Computed values

DFT (PBE) predicts that ScGaAl2N4 (P4mm) (remark: doubtful) has an electron effective mass of 0.25 m_e. r2SCAN meta-GGA predicts that B1 common salt has an electron effective mass of 0.40 m_e. r2SCAN meta-GGA gives In2ScAlN4 (I-4m2, tetragonal) an electron effective mass of 0.18 m_e. GLLB-SC predicts that rubidium silicofluoride (Rb2SiF6) (Fm-3m, cubic) has an electron effective mass of 0.60 m_e.